DFT results

Calculations on single Cs atom on freestanding monolayer 1H-MoS2 with an O_S substitutional defect in the upper face with rev-vdW-DF2 on r2SCAN+rVV10 geometries (remark: not checked against measurements) yield a crossing barrier from the upper face to the lower face, with the landed adatom as initial state of 13.03 eV and an activation energy for passing through the sheet from below, starting from the landing site of 12.54 eV.

Calculations on single Rh atom on suspended monolayer h-BN with a B monovacancy, 2% biaxial tension applied with HSE06+rVV10 on r2SCAN+rVV10 geometries (remark: not checked against measurements; leaving the opening costs more) yield a penetration barrier through the sheet from the landing site of 2.17 eV.